We ran LAK on r2SCAN geometries on an O atom (bonded to 1 In and 3 Zn; 3.87 Å from the defect) at an O vacancy holding two H (charge +2; as one H on metal and a hydroxyl; the missing O was bonded to 3 Ga; nearest metals Ga at 1.6 Å, Ga at 2.1 Å, Ga at 2.7 Å, Ga at 2.9 Å and In at 3.4 Å) in InGaZnO₄ (amorphous, quench rate = 3 K/ps) (remark: such values missed their lab check; a learned potential made the glass; includes a lasting rearrangement of the glass) and found that its ¹⁷O C_Q is 2.18 MHz.